DFT results

LAK on r2SCAN geometries run on amorphous InGaZnO4 cooled from the melt at 270 K/ps, O atom (bonded to 2 Ga and 2 Zn at 1.84 to 2.24 Å), no defects, quench #3 (remark: such values missed their lab check; a learned potential made the glass) finished: quadrupole coupling C_Q of ¹⁷O = -2.85 MHz